Simulation summary

When solid La(ptac)3(bipy) (molecular crystal, space group P-1, 2 formula units per primitive cell, hypothetical packing copied from the Ce analogue) is calculated with rev-vdW-DF2 (remark: this method missed its lab check on differences between like compounds; this functional's sublimation energies depend on the pseudopotentials), the ΔE_sub (static, no vibrations) is 213.4 kJ/mol, the subl. enthalpy (298 K, ΔE_static − 2RT approximation) is 208.4 kJ/mol, the intermolecular cohesive energy (molecules fixed in their crystal conformation) is 230.1 kJ/mol and the single-molecule energy change on optimisation in vacuo from the solid-state geometry is -16.7 kJ/mol.

We ran PBE0-D4//rev-vdW-DF2 on solid Ga(thd)3 (molecular crystal, space group C2/c, 4 formula units per primitive cell, hypothetical packing copied from the Sc analogue, an ordered model of a disordered crystal) (remark: the same calculation in rev-vdW-DF2 missed its lab check on differences between like compounds) and found that its ΔE_sub (static, no vibrations) is 125.1 kJ/mol, its subl. enthalpy (298 K, ΔE_static − 2RT approximation) is 120.1 kJ/mol and its ΔE_disp (D4 part of the static sublimation energy) is 161.1 kJ/mol.

When solid Hf(C11H20N3)(iPr-guan)(NMe2)2 (C11H20N3 has SMILES CC(C)(C)n1ccn(C(C)(C)C)c1=[N-]) (molecular crystal in P212121, 4 formula units in the primitive cell, hypothetical structure modelled on the Ti analogue) is calculated with r2SCAN-D4//rev-vdW-DF2 (remark: the same calculation in rev-vdW-DF2 missed its lab check on differences between like compounds), the ΔE_sub (static, no vibrations) is 127.9 kJ/mol, the subl. enthalpy (298 K, ΔE_static − 2RT approximation) is 122.9 kJ/mol and the ΔE_disp (D4 part of the static sublimation energy) is 93.5 kJ/mol.

When solid Zr(C15H27N2)(C7H7) (C15H27N2 has SMILES CC(C)(C)c1nc(C(C)(C)C)c(C(C)(C)C)[n-]1, C7H7 has SMILES C1=CC=C[CH-]C=C1) (4 formula units per primitive cell of the P21/c molecular crystal) is calculated with r2SCAN+rVV10//rev-vdW-DF2 (remark: the same calculation in rev-vdW-DF2 missed its lab check on differences between like compounds), the ΔE_sub (static, no vibrations) is 130.9 kJ/mol and the subl. enthalpy (298 K, ΔE_static − 2RT approximation) is 125.9 kJ/mol.

We ran r2SCAN-D4//rev-vdW-DF2 on the sublimation Ga2(C5H10N)2(Me)4(s) → Ga2(C5H10N)2(Me)4(g) (C5H10N has SMILES [NH-]C1CCCC1) (molecular crystal, space group P21, hypothetical packing copied from the Al analogue) (remark: the same calculation in rev-vdW-DF2 missed its lab check on differences between like compounds) and found that its ΔE_sub (static, no vibrations) is 113.7 kJ/mol, its solid-to-gas enthalpy change at 298 K is 109.7 kJ/mol and its ΔE_disp (D4 part of the static sublimation energy) is 79.2 kJ/mol.

When solid V(C8H11)2 (C8H11 has SMILES CC1(C)C=C[CH-]C=C1) (molecular crystal, space group P21/c, 4 formula units per primitive cell) is calculated with r2SCAN+rVV10//rev-vdW-DF2 (remark: the same calculation in rev-vdW-DF2 missed its lab check on differences between like compounds), the ΔE_sub (static, no vibrations) is 97.4 kJ/mol and the subl. enthalpy (298 K, ΔE_static − 2RT approximation) is 92.4 kJ/mol.

When solid Y(C12H19N2)3 (C12H19N2 has SMILES CC(C)N=C(C#CC1CC1)[N-]C(C)C) (molecular crystal, SG P1̄, 2 f.u./primitive cell, hypothetical packing from the Ho analog, disordered structure modeled as ordered) is calculated with r2SCAN-D4//rev-vdW-DF2 (remark: the same calculation in rev-vdW-DF2 missed its lab check on differences between like compounds), the ΔE_sub (static, no vibrations) is 176.4 kJ/mol, the subl. enthalpy (298 K, ΔE_static − 2RT approximation) is 171.4 kJ/mol and the ΔE_disp (D4 part of the static sublimation energy) is 127.4 kJ/mol.

We ran r2SCAN+rVV10//rev-vdW-DF2 on the sublimation 1/2 Mg2(hmds)2(C4H9)2(s) → MgC10H27NSi2(g) (C4H9 has SMILES [CH2-]CCC) (2 formula units per primitive cell of the C2/c molecular crystal) (remark: the same calculation in rev-vdW-DF2 missed its lab check on differences between like compounds) and found that its ΔE_sub (static, no vibrations) is 181.8 kJ/mol and its subl. enthalpy (298 K, ΔE_static − 2RT approximation) is 176.8 kJ/mol.

We ran PBE0-D4//rev-vdW-DF2 on solid Fe(C9H10BN6)2 (C9H10BN6 has SMILES c1cnn([BH-](n2cccn2)n2cccn2)c1) (4 formula units per primitive cell of the P21/c molecular crystal) (remark: the same calculation in rev-vdW-DF2 missed its lab check on differences between like compounds) and found that its ΔE_sub (static, no vibrations) is 135.7 kJ/mol, its subl. enthalpy (298 K, ΔE_static − 2RT approximation) is 130.8 kJ/mol and its ΔE_disp (D4 part of the static sublimation energy) is 161.3 kJ/mol.

When solid Ba(thd)2(thf)4 (2 formula units per primitive cell of the C2/c molecular crystal) is calculated with r2SCAN+rVV10//rev-vdW-DF2 (remark: the same calculation in rev-vdW-DF2 missed its lab check on differences between like compounds), the ΔE_sub (static, no vibrations) is 203.8 kJ/mol and the subl. enthalpy (298 K, ΔE_static − 2RT approximation) is 198.8 kJ/mol.

When the sublimation Tl4(OtBu)4(s) → Tl4(OtBu)4(g) (8 formula units per primitive cell of the P4̄3n molecular crystal) is calculated with r2SCAN+rVV10//rev-vdW-DF2 (remark: the same calculation in rev-vdW-DF2 missed its lab check on differences between like compounds), the ΔE_sub (static, no vibrations) is 121.3 kJ/mol and the subl. enthalpy (298 K, ΔE_static − 2RT approximation) is 116.3 kJ/mol.

We ran rev-vdW-DF2 on the sublimation Ga2(CH2SiMe3)4(dmae)2(s) → Ga2(CH2SiMe3)4(dmae)2(g) (CH2SiMe3 has SMILES C[Si](C)(C)[CH2-]) (molecular solid in C2/c, primitive cell of 2 formula units, assumed to pack like the corresponding indium compound) (remark: this method missed its lab check on differences between like compounds; this functional's sublimation energies depend on the pseudopotentials) and found that its ΔE_sub (static, no vibrations) is 170.5 kJ/mol, its subl. enthalpy (298 K, ΔE_static − 2RT approximation) is 165.5 kJ/mol, its intermolecular cohesive energy (molecules fixed in their crystal conformation) is 178.5 kJ/mol and its single-molecule energy change on optimisation in vacuo from the solid-state geometry is -8.0 kJ/mol.

We ran rev-vdW-DF2 on the sublimation Ga2(C5H12N3)2(NMe2)4(s) → Ga2(C5H12N3)2(NMe2)4(g) (C5H12N3 has SMILES CN(C)C(=[N-])N(C)C) (molecular crystal, space group P-1, 2 formula units per primitive cell, hypothetical packing copied from the Al analogue, an ordered model of a disordered crystal) (remark: this method missed its lab check on differences between like compounds; this functional's sublimation energies depend on the pseudopotentials) and found that its ΔE_sub (static, no vibrations) is 152.8 kJ/mol, its subl. enthalpy (298 K, ΔE_static − 2RT approximation) is 147.9 kJ/mol, its intermolecular cohesive energy (molecules fixed in their crystal conformation) is 160.3 kJ/mol and its single-molecule energy change on optimisation in vacuo from the solid-state geometry is -7.5 kJ/mol.